Formula & Symmetry & System & Method & Result \\
\hline
GaCrInF6 & No. 5 & neutral H interstitial defect (H_{i}), relative to the pure elements, supercell of 27 atoms & GGA-PBEsol & formation energy 0.22 eV \\
In2YRbI6 & No. 146 & - & GGA-PBEsol & volume 45.3 Å³/atom \\